{"compound": "Sr2ZrTiO6", "space_group": "Amm2, #38", "method": "MACE-MPA-0 (machine-learned potential)", "ΔE_f [eV atom⁻¹]": -3.31}